At the r²SCAN level, Zn segregated to a substitutional site at the Σ5 (310)[001] STGB in fcc Cu (1 Zn atom per 0.20 nm² of GB, loaded normal to the GB at 0 K, lateral dimensions fixed, 40-site bicrystal, minimum width 3.6 Å, GB spacing 12 Å, strain relative to the clean bicrystal length, tension positive) (remark: not fully relaxed) shows a normal stress at 15.75% elongation of 11.2 GPa, a normal stress at 16.5% elongation of 10.1 GPa and a normal stress at 18% elongation of 11.7 GPa.